r2SCAN+rVV10 predicts that α-quartz SiO₂(0001) with 9.7 geminal silanols per nm², after replacing 6.3 OH per nm² by Cl (surface unit cell of 1.44 nm²) has a valence band maximum of the slab relative to vacuum of -8.21 eV and a slab E_C relative to the vacuum level of -2.28 eV.